DFT results

| crystal | functional | relative energy (starting structure = 0) [eV] |
|---|---|---|
| Si: silicon with 1 C, 2 N and 1 H added, and 1 Si removed, in charge state +1, structure 3fce0d | r2SCAN meta-GGA | -2.99 |
| SiC: 4H-SiC with 1 Al and 2 C added, and 2 Si removed, in charge state −1, structure 2aed38 | PBEsol | -4.51 |
| HfO2: monoclinic HfO2 with 1 Al added, and 1 Hf and 2 O removed, in charge state +1, structure d1b8ed | r2SCAN meta-GGA | -0.08 |
| SiO2: α-quartz with 2 H added, structure 051ce7 | PBEsol | -2.62 |
| MoS2: monolayer MoS2 with 2 O and 2 H added, and 2 S removed, structure 515a24 | r2SCAN meta-GGA | -2.76 |
| ZrO2: monoclinic ZrO2 with 3 C and 1 H added, and 2 O removed, in charge state +1, structure 484a7a | PBEsol | -0.35 |
| GaN: GaN with 1 C and 1 Mg added, and 2 Ga and 1 N removed, in charge state −2, structure 29b63a | r2SCAN meta-GGA | -0.78 |
| WS2: monolayer WS2 with 1 S and 3 H added, structure 55f486 | PBEsol | -2.55 |